tetragonal Fe1 Hf2 Nb1 [P4/mmm] by r2SCAN => average Bader volume per Hf atom 15.7 Å³, average Bader volume per Nb atom 22.3 Å³, average Bader volume per Fe atom 17.8 Å³
cubic La6 Mg23 P1 [Fm-3m] by r2SCAN => reflectance (λ = 450 nm) 56 %, reflectance (λ = 550 nm) 68 %, reflectance (λ = 633 nm) 71 %, reflectance (λ = 650 nm) 71 %